AlSb (F-43m) at a substitutional Mg doping level of 5.4×10²⁰ cm⁻³ (Al-site dopant fraction x = 3.12%), neutral dopants in a periodic supercell, lattice constants fixed at the undoped r2SCAN+rVV10 values, without SOC by HSE06 on r2SCAN geometries (remark: not checked against measurements) => Fermi level below the valence band edge (undoped host with as many holes in rigid bands) 0.177 eV, density of states at the Fermi level (undoped host with as many holes in rigid bands) 4.6e+21 per eV per cm³